Calculated properties

According to r²SCAN+SOC, tetragonal Pb2CdSnTe4 (P4mm) has a density of states within about 0.2 eV of the Fermi energy of 0.085 states/eV per atom.
At the r²SCAN level, tetragonal TiRh2Al (I4/mmm) shows a density of states within about 0.2 eV of the Fermi energy of 0.328 states/eV per atom, an average Fermi velocity of 5.407 10⁵ m/s, a Drude ħω_p (rms average over x, y and z) of 4.390 eV, a c-axis unscreened plasma energy of 7.243 eV, a directionally averaged resistivity–mean free path product of 14.81 10⁻¹⁶ Ω m² and an in-plane ρ_0 × λ (⊥ c) of 85.24 10⁻¹⁶ Ω m².
According to SevenNet-0 (machine-learned potential), Cu2AlBS4 (I-4) (+1.6% biaxial strain in the (001) plane) (remark: without LO-TO splitting) has a maximum zone-center phonon frequency (no LO-TO splitting) of 548 cm-1.
According to TASK, orthorhombic KAuSeS (Pmc2_1) has an electron effective mass m* of 0.76 m_e.